First-principles data

According to PBEsol, ScHfN (scandium hafnium nitride) [P3m1, No. 156] (remark: doubtful) has a ρ(300 K) of 39.8 micro-ohm cm.